{"compound": "film of tetragonal Hf3Te2(001) on cubic aluminum arsenide (100)", "method": "r2SCAN+rVV10", "shortest distance across the interface [Å]": 3.00, "interface dipole barrier [eV]": -0.693}